| crystal | space group | system | theory | result |
|---|---|---|---|---|
| Ge13Si3 | Cm | neutral V(Si) (site 1 of 2), periodic cell with 32 atoms | DFT (PBEsol) | mean outward displacement of first-shell atoms from the defect site -0.272 Å; largest host-atom relaxation distance 0.360 Å |
| Sn3S5Se | P3m1 | neutral S vacancy (site 1 of 5), 36-atom cell | PBE+D3(BJ) | mean outward displacement of first-shell atoms from the defect site 0.011 Å; largest host-atom relaxation distance 0.700 Å |
| Ta3NbO10 | Amm2 | neutral Ta vacancy (site 1 of 3), 28-atom cell | DFT (PBE) | mean outward displacement of first-shell atoms from the defect site -0.028 Å; largest host-atom relaxation distance 0.226 Å |
| aluminum sulfide Al3S4 | Fd-3m | neutral V(Al) (4-fold site), periodic cell with 56 atoms | DFT (PBEsol) | mean outward displacement of first-shell atoms from the defect site -0.005 Å; largest host-atom relaxation distance 0.098 Å |
| CuIrAl | Pmmm | neutral Al vacancy, 24-atom cell | DFT (PBEsol) | mean outward displacement of first-shell atoms from the defect site -0.031 Å; largest host-atom relaxation distance 0.081 Å |
| Ga4Se3S | R3m | neutral Ga vacancy (site 3 of 4), 32-atom cell | PBE+D3(BJ) | mean outward displacement of first-shell atoms from the defect site -0.606 Å; largest host-atom relaxation distance 1.186 Å |
| gallium aluminum oxide GaAl3O6 | R3 | neutral V(O) (site 1 of 2), periodic cell with 40 atoms | DFT (PBEsol) | mean outward displacement of first-shell atoms from the defect site -0.032 Å; largest host-atom relaxation distance 0.150 Å |
| Ti3WAl8 | Amm2 | neutral W-on-Ti antisite (site 1 of 3), 36-atom cell | r2SCAN meta-GGA | mean outward displacement of first-shell atoms from the defect site -0.012 Å; largest host-atom relaxation distance 0.023 Å |
| PtPBr | P3m1 | neutral Pt(Br), periodic cell with 27 atoms | rev-vdW-DF2 | mean outward displacement of first-shell atoms from the defect site 0.044 Å; largest host-atom relaxation distance 0.071 Å |
| TaSiC2 | R3m | neutral V(Ta), periodic cell with 28 atoms | r2SCAN meta-GGA | mean outward displacement of first-shell atoms from the defect site 0.093 Å; largest host-atom relaxation distance 0.096 Å |
| ZrTaC2 | R-3m | neutral Ta-on-Zr antisite, 28-atom cell | r2SCAN meta-GGA | mean outward displacement of first-shell atoms from the defect site -0.051 Å; largest host-atom relaxation distance 0.051 Å |
| Mg2TiGeO6 | R3 | neutral Mg-on-Ge antisite, 40-atom cell | DFT (PBE) | mean outward displacement of first-shell atoms from the defect site 0.134 Å; largest host-atom relaxation distance 0.171 Å |
| MgZn4S4Se | R3m | neutral V(S) (site 1 of 4), periodic cell with 30 atoms | r2SCAN meta-GGA | mean outward displacement of first-shell atoms from the defect site -0.305 Å; largest host-atom relaxation distance 0.565 Å |
| orthorhombic tridymite (SiO2) | C2221 | neutral O vacancy (site 2 of 3), 36-atom cell | DFT (PBEsol) | mean outward displacement of first-shell atoms from the defect site -0.473 Å |
| WMoS3Te | P3m1 | neutral V(Te) (site 2 of 2), periodic cell with 36 atoms | PBE+D3(BJ) | mean outward displacement of first-shell atoms from the defect site -0.074 Å; largest host-atom relaxation distance 0.095 Å |
| InAl2N3 | Cm | neutral Al vacancy (site 2 of 4), 36-atom cell | DFT (PBE) | mean outward displacement of first-shell atoms from the defect site 0.257 Å; largest host-atom relaxation distance 0.278 Å |